{"compound": "CdSbSnBr", "space_group": "Pmmn, #59", "method": "GGA-PBEsol", "volume [Å³ per atom]": 27}